Crystal & Case & Method & Remark & IR intensity per cell with the field normal to the surface [km/mol] \\
\hline
otherwise H-covered Si(110) & band of the symmetric Si-H stretch of SiH2 bonded to Cl and Ge (one mode per cell) at the reacting site after the step SiH2Cl2(g) → SiH2Cl* + Cl* (at two bonded surface atoms (bare Ge and bare Ge)), 1.3 nm² cell & r2SCAN+rVV10 & not checked against measurements; this method's intensities are noisy on Si and Ge, and weak ones by twofold or more; the product may have lower forms & 3.3 \\
amorphous SiO2 with 4.1 OH per nm² & band of the symmetric Si-Cl stretch of Cl bonded to Si (mixed with the skeletal bend at SiH bonded to two Cl and O; one mode per cell) at the reacting site after the step O-H* + SiHCl3 → O-SiHCl2* + HCl, 1.5 nm² cell & rev-vdW-DF2 & not checked against measurements; one small patch, and a learned potential made the glass; the product may have lower forms; less sure, as it couples to atoms that were held & 0.1 \\